First-principles data

polar orthorhombic HfO₂ (space group 29) with cation-site Mg at 6.25% and compensating O vacancies on 3.12% of the O sublattice, zero pressure, single Hf₃₀Mg₂O₆₂ SQS realization, uniform (no nucleation or domain walls) switching through the tetragonal phase
functional: PBEsol
remark: the same calculation in r2SCAN+rVV10 missed its lab check; the tetragonal structure is distorted; real films switch at far lower fields
intrinsic coercive field from the maximum slope of the switching path, forward: 13.8 MV/cm
theoretical intrinsic coercivity from the steepest slope of the polarization-reversal path, backward: 12.0 MV/cm

polar orthorhombic ZrO₂ (space group 29) with cation-site Sr at 3.12% and compensating O vacancies on 1.56% of the O sublattice, -3% biaxially strained (001) film, disorder represented by a single Zr₃₁SrO₆₃ SQS, concerted polarization flip via Pbcm as the oxygens pass between cations from one side of their plane to the other
functional: r²SCAN
remark: the same calculation in r2SCAN+rVV10 missed its lab check; real films switch at far lower fields
intrinsic coercive field from the maximum slope of the switching path, forward: 15.3 MV/cm
theoretical intrinsic coercivity from the steepest slope of the polarization-reversal path, backward: 17.5 MV/cm

wurtzite-type AlN with indium substituted on 8.33% of the cation sites, biaxially strained (+3%) (0001) film, single Al₄₄In₄N₄₈ SQS, coherent polarization reversal through the layered hexagonal phase
functional: r²SCAN
remark: the same calculation in r2SCAN+rVV10 missed its lab check; real films switch at far lower fields
intrinsic coercive field from the maximum slope of the switching path, forward: 27.3 MV/cm
theoretical intrinsic coercivity from the steepest slope of the polarization-reversal path, backward: 27.2 MV/cm

V-doped polar orthorhombic (Pca2_1) HfO₂ with V on 12.5% of the cation sites and compensating vacancies on 3.12% of the cation sites, unstressed, a single quasi-random Hf₂₇V₄O₆₄ supercell, uniform P reversal in which polar and spacer layers trade places
functional: r²SCAN+rVV10
remark: this method missed its lab check; real films switch at far lower fields
intrinsic coercive field from the maximum slope of the switching path, forward: 12.9 MV/cm
theoretical intrinsic coercivity from the steepest slope of the polarization-reversal path, backward: 10.1 MV/cm

polar orthorhombic (Pca21) ZrO2 with Ce on 12.5% of the cation sites, stress-free, one quasi-random Zr28Ce4O64 cell, uniform polarization reversal through the tetragonal structure
functional: LDA
remark: the same calculation in r2SCAN+rVV10 missed its lab check; real films switch at far lower fields
intrinsic coercive field from the maximum slope of the switching path, forward: 8.4 MV/cm
theoretical intrinsic coercivity from the steepest slope of the polarization-reversal path, backward: 8.4 MV/cm

wurtzite-type Al₀.₈₃Sc₀.₁₇N with gallium substituted on 16.7% of the cation sites, no applied stress, one quasirandom Al₃₂Sc₈Ga₈N₄₈ supercell, single-domain homogeneous reversal by way of the h-BN-type structure
functional: LDA
remark: the same calculation in r2SCAN+rVV10 missed its lab check; real films switch at far lower fields
intrinsic coercive field from the maximum slope of the switching path, forward: 21.8 MV/cm
theoretical intrinsic coercivity from the steepest slope of the polarization-reversal path, backward: 21.9 MV/cm

polar orthorhombic (Pca21) ZrO2 with Mo on 6.25% of the cation sites and compensating vacancies on 3.12% of the cation sites, stress-free, one quasi-random Zr29Mo2O64 cell, uniform polarization reversal with oxygen crossing the cation planes, through Pbcm
functional: LDA
remark: the same calculation in r2SCAN+rVV10 missed its lab check; real films switch at far lower fields
intrinsic coercive field from the maximum slope of the switching path, forward: 16.1 MV/cm
theoretical intrinsic coercivity from the steepest slope of the polarization-reversal path, backward: 19.1 MV/cm

polar Pca2₁ phase of HfO₂ with 12.5 cat.% Ta and N on 6.25% of anion sites, unstressed, a single quasi-random Hf₂₈Ta₄O₆₀N₄ supercell, uniform P reversal in which polar and spacer layers trade places
functional: r²SCAN+rVV10
remark: this method missed its lab check; real films switch at far lower fields
intrinsic coercive field from the maximum slope of the switching path, forward: 14.9 MV/cm
theoretical intrinsic coercivity from the steepest slope of the polarization-reversal path, backward: 11.6 MV/cm